Si(111) slab with a single H atom adsorbed on every top-layer atom, band of the symmetric Si-C stretch of CH3 bonded to Si (mixed with the bend of SiH bonded to three Si; one mode per cell) at the reacting site after the step Si-H* + SiMe3(NMe2) → Si-SiMe3* + HNMe2, simulation cell of 1.2 nm² by r2SCAN+rVV10 (remark: the product may have lower forms) -> harmonic frequency 630 1/cm
monoclinic gallia, pair made of a S-on-O substitution and a N-on-O substitution, charge 0, spin 1/2, on the O site with 3 Ga at a mean 1.91 Å and the O site with 3 Ga at a mean 1.87 Å, about C1 symmetry, nucleus: O with 3 Ga at 1.85 to 1.97 Å, 2.64 Å from the atom with the most spin by r2SCAN on HSE06 geometries (remark: this charge is never the stable one; in a test radical the isotropic part was over 25% off the all-electron value) -> isotropic hyperfine parameter a for ¹⁷O -25.1 MHz, anisotropic ¹⁷O hyperfine coupling constant b (A∥ = a + 2b) -12.0 MHz
self-trapped holes (a peroxide at charge +2) in amorphous InGaZnO4 of low density (5.53 g/cm³), on atoms near (within a few Å of) an O site of the highest valence state, which started with one Ga bond of 1.95 Å and Zn bonds of 1.97, 2.04 and 2.08 Å by HISS (remark: a learned potential made the glass; not checked against measurements, and a related check on crystals missed; one site in one model) -> transition level ε(2+/0) measured down from the CBM 1.75 eV, transition level ε(2+/0) measured from the VBM 1.51 eV
N2O adsorbed on Ru(0001) already carrying 9.8 O adatoms per square nanometre, A = 1.02 nm² by rev-vdW-DF2 (remark: this method missed its lab check on clean surfaces) -> adsorption energy (negative values indicate binding) -0.72 eV
baddeleyite (zirconium oxide), Ir-on-Zr substitution, charge +1, spin 1, about C1 symmetry, nucleus: Ir with 6 O at 1.85 to 2.05 Å, part of the defect and with the most spin by r2SCAN on HSE06 geometries (remark: the ground state is unsure) -> N↑ − N↓ in the atom's Voronoi cell 1.183 electrons
aqueous oxidation of the Si-Si bond of SiH(OSiH3)2-SiH3 (a cluster model of silicon's native oxide) by ClO⁻, stepwise oxidation mechanism, 3 additional explicit waters, etchant concentration 1 mol/L by ωB97M-V/C-PCM//B3LYP-D4 (remark: this method missed its lab check; only the oxidant's O transfer was searched, and its Cl transfer may be much faster) -> activation free energy at 25 °C (largest rise from the reactants or any earlier minimum) 33.0 kJ mol⁻¹, log10(k_Eyring/s⁻¹) per bond at 25 °C with 1 mol/L etchant 7.0
wurtzite-structure AlN containing 16.7 at.% magnesium and 16.7 at.% tin relative to total cations, zero stress, one Al32Mg8Sn8N48 SQS supercell, best unconstrained minimum-energy path found for switching 48 f.u. by HSE06 on r2SCAN+rVV10 geometries -> calculated energy gap (at the transition state) 2.66 eV
bare Mo(110), band of the symmetric Mo-C stretch of CH3 bonded to three Mo (one mode per cell) at the reacting site after the step NMe2* → NMe* + CH3* (earlier: NMe2 is adsorbed alone), 1.1 nm² cell by rev-vdW-DF2 (remark: the product may have lower forms) -> d_avg of the bonds involved in the stretching mode 2.350 Å
p(2×2) asymmetric-dimer reconstruction of clean Ge(100), surface Ge atom (bonded to 3 Ge, and to C of the adsorbate; 0.4 Å below the adsorbate-free surface's top heavy atom; one of 2 alike) beside the adsorbed product of the step AlMe2* → AlMe* + Me* (earlier: AlMe3 monomer dissociates at its bond to Me), at a coverage of 0.78/nm² by r2SCAN on r2SCAN+rVV10 geometries (remark: the product may have lower forms) -> atoms-in-molecules (AIM) charge on Ge in the ground state 0.40 e, Bader charge on Ge in the core-hole state, including the charge of the hole 0.07 e, initial-state ΔBE(Ge 3d5/2) range across like atoms (max − min) 0.14 eV
TiO2 (anatase, clean (101) surface), reaction SiCl3* → SiCl2* + Cl* (further dissociation; following Si2Cl6 → SiCl3* + SiCl3*; the grafted Si is bonded to one O of the surface; SiCl3 = trichlorosilyl), surface supercell of 1.16 nm² by r2SCAN+rVV10 (remark: other bonds change too) -> ΔZPE of the activation barrier, relative to the path's initial state -0.02 eV
bixbyite indium sesquioxide (space group No. 206), Ag-on-In substitution, charge -1, spin 1/2, on the In site with 6 O at a mean 2.19 Å, about C2 symmetry, nucleus: In with 6 O at 2.15 to 2.19 Å, 3.75 Å from the atom with the most spin, mean of 2 alike by r2SCAN on HSE06 geometries -> C_Q(¹¹⁵In) 154 MHz, N↑ − N↓ in the atom's Voronoi cell 0.001 electrons
Ta (tantalum metal) (space group No. 229), Cd substitutional by r²SCAN (remark: not checked against measurements) -> dissolution energy of Cd, referenced to bulk Cd 0.66 eV
a-InGaO (In:Ga = 1:1), O atom (bonded to 3 Ga at 1.86 to 1.96 Å), undefected host, quenched structure no. 6 by LAK on r2SCAN geometries (remark: such values missed their lab check; a learned potential made the glass) -> ¹⁷O quadrupole coupling C_Q (eQV_zz/h) 3.74 MHz
encounter complex in the gas-phase protolytic reaction of Ta(NH2)3Br2 with NH3 yielding Ta(NH2)4Br and HBr, total electron spin 0 by ωB97M-V//ωB97X-D3(BJ) (remark: not checked against measurements) -> enthalpy minus the summed enthalpies of the isolated reactants, all at 298 K -87.1 kJ mol⁻¹
gaseous SiHF2I, name: difluoroiodosilane by binary-encounter-Bethe (BEB) theory on G0W0 levels//ωB97X-D3(BJ) (remark: this method missed its lab check) -> total electron-impact ionization cross section at the peak 9.86 Å²
a-InZnO (In:Zn = 1:2), Zn atom (bonded to 5 O at 2.02 to 2.19 Å), undefected host, quenched structure no. 6 by LAK on r2SCAN geometries (remark: such values missed their lab check; a learned potential made the glass) -> ⁶⁷Zn C_Q 21.0 MHz